At the vdW-DF-cx level, ZrNbAg12Sb2 (space group I4/mmm) (remark: doubtful: it includes the strain energy of another functional's geometry) shows a formation energy of 0.17 eV per atom.
At the mBEEF level, Sc2PtAgAl4 (space group Amm2) (remark: doubtful: it includes the strain energy of another functional's geometry) shows a formation energy of -0.79 eV per atom.
At the GGA-PBEsol level, Ba6InAu (space group I4/mmm) shows a formation energy of -0.27 eV per atom.
According to r²SCAN, V3Mn4Si (space group R-3m) (remark: doubtful: it includes the strain energy of another functional's geometry) has a formation energy of -0.29 eV per atom.
At the r²SCAN level, TiTaCr (space group Imma) shows a formation energy of 0.08 eV per atom.
According to PET-MAD-S 1.6 (machine-learned potential), TaMoSi2C4 (space group P3m1) (P3m1 order with 30% unlike pairs) has a formation energy of 0.06 eV per atom.
According to SevenNet-l3i5 (machine-learned potential), MgHgO2 (space group Pmmn) has a formation energy of -1.35 eV per atom.
According to r²SCAN, CaMg2S3 (space group C2/m) has a formation energy of -1.93 eV per atom.
According to OFR2, SnZrSe2Te2 (space group C2/m) (remark: doubtful: it includes the strain energy of another functional's geometry) has a formation energy of -0.68 eV per atom.
At the GGA-PBEsol level, Hf6CN2 (space group P-31m) shows a formation energy of -1.12 eV per atom.
At the MACE-MPA-0 (machine-learned potential) level, TaPt6Sb (space group P4/mmm) shows a formation energy of -0.41 eV per atom.
According to GGA-PBEsol, Sn3Pb3Se5Te (space group P3m1) has a formation energy of -0.46 eV per atom.
According to SOGGA11, Rh2Co8Ni (space group C2/m) (remark: doubtful: it includes the strain energy of another functional's geometry) has a formation energy of 0.04 eV per atom.
At the MACE-MPA-0 (machine-learned potential) level, KLaSSe (space group R3m) shows a formation energy of -1.88 eV per atom.
At the LDA level, Mo2NiCuAl4 (space group Amm2) (remark: doubtful: it includes the strain energy of another functional's geometry) shows a formation energy of -0.25 eV per atom.
According to r²SCAN, CrPt5P (space group P4/mmm) (remark: doubtful: it includes the strain energy of another functional's geometry) has a formation energy of -0.40 eV per atom.
According to GAM, Al6O (space group R-3m) (remark: doubtful: it includes the strain energy of another functional's geometry) has a formation energy of 0.23 eV per atom.
According to BLYP, Pb2ScBiSn2O9 (space group Cmmm) (remark: doubtful: it includes the strain energy of another functional's geometry) has a formation energy of -1.57 eV per atom.
According to BEEF-vdW, In2Ga3P4Sb (space group R3m) has a formation energy of -0.24 eV per atom.
Experiment gives Zr2Si (CuAl2 type, I4/mcm) a formation enthalpy of -50 kcal/mol, or -0.723 eV/atom (298 K). According to GGA-PBEsol, Zr2Si (space group P-62m) has a formation energy of -0.78 eV per atom.
At the r²SCAN level, Zn3Al2O6 (space group R3m) shows a formation energy of -2.32 eV per atom.
At the GGA-PBEsol level, Ti6MnSb2 (space group P-62m) shows a formation energy of -0.41 eV per atom.
At the rMS-RPBEl level, Li2HgSiSe3Te (space group Cm) (remark: doubtful: it includes the strain energy of another functional's geometry) shows a formation energy of -0.64 eV per atom.
At the HSE level, W3Ir (space group Pm-3n) shows a formation energy of 0.02 eV per atom.
According to GGA-PBEsol, Sn4Cd4SeSTe6 (space group P-1) has a formation energy of -0.31 eV per atom.
At the HSE level, NaClF6 (space group R-3m) shows a formation energy of -0.95 eV per atom.
According to SevenNet-0 (machine-learned potential), Y3Pd2Cd (space group P4/mmm) has a formation energy of -0.71 eV per atom.
At the LDA level, SnSiC2 (space group Pmm2) (remark: doubtful: it includes the strain energy of another functional's geometry) shows a formation energy of 0.72 eV per atom.
According to PET-OMAD-S (machine-learned potential), TiNb3S6Se2 (space group R-3m) has a formation energy of -1.07 eV per atom.
According to optB88-vdW, CdZn6Se7 (space group R3m) (remark: doubtful: it includes the strain energy of another functional's geometry) has a formation energy of -0.69 eV per atom.
According to PET-OMat-S (machine-learned potential), Nb3Co3Ge2Si (space group P-62m) has a formation energy of -0.47 eV per atom.
At the r²SCAN level, In3AlGa2P3Sb3 (space group P31m) (P31m order with 33% unlike pairs) shows a formation energy of -0.31 eV per atom.